Within r2SCAN, SrZnTe₂ in Pmn2₁ is found to have a D_calc of 5.12 g cm⁻³, a formation energy ΔEcp relative to the most competing phases of 43 meV per atom and an E_coh per atom of 3.21 eV atom⁻¹.
Within r2SCAN, ZnTa₂O₅ in Cmmm is found to have a V/N of 13.9 Å3/atom.
MoBr₃ in R-3c was studied in r2SCAN+U+rVV10, where its D_calc equals 5.19 g cm⁻³ and its formation energy ΔEcp relative to the most competing phases equals 97 meV per atom. As measured, MoBr3 (phase not stated) has a density of 4.89 g/cm³.
Within r2SCAN+U+rVV10, Cu₂CoSbO₅ in P-1 is found to have a D_calc of 6.36 g cm⁻³ and a density of states at the Fermi energy of 0.096 per eV per atom.
Within r2SCAN, a (1 0 0)-oriented Th₃IrH₄O₄ surface in Amm2 is found to have an E_vac − EF of 4.06 eV.
rock salt CoO (start: r²SCAN) was studied in spin-polarised G0W0@r2SCAN, where its energy separation from the CBM up to the lowest empty d state in one-shot GW on r2SCAN equals 0.00 eV.
Within r2SCAN+DMFT on the frontier bands at 600 K with U = 2.7 eV and J = 0.26 eV, paramagnetic, Ca₂MoO₄ in Pbca (u: 2.7, j: 0.26, bands: r2scan, kelvin: 600) is found to have a long-time local moment mz (frontier-band DMFT, PM phase) of 1.9 μ_B.
Within PBEsol, Sc₂WMn₆ in I4₁/amd is found to have an elastic shear modulus of 56 GPa and an E of 153 GPa.
V₂FeIr in Cmcm was studied in r2SCAN, where its V/N equals 13.1 Å3/atom.
Within r2SCAN, Fe₂Co₃Sn in C2/m is found to have a ΔHf of 0.07 eV atom⁻¹.
Within HSE06, ZnFe₂Te₄ in I-4 is found to have a theoretical smallest direct band-gap energy Eg,dir of 1.29 eV and a theoretical band gap including spin-orbit coupling of 1.06 eV.
Within r2SCAN+rVV10, a (1 1 1)-oriented KFeSe₂ surface in C2/c is found to have an E_vac − EF of 4.49 eV.
TiNb₄Te₂S₆ in Cmce was studied in r2SCAN, where its V/N equals 19.6 Å3/atom.
Within HSE06, Cu₃TaSe₃S in R3m is found to have a theoretical band gap of 2.51 eV.
Within r2SCAN+rVV10, Ag₃ZrNbS₅ in P1 is found to have a ΔHf of -0.92 eV atom⁻¹.
FeO in P4₂/mmc was studied in HSE06, where its magnetic moment per atom equals 0.00 Bohr magnetons per atom.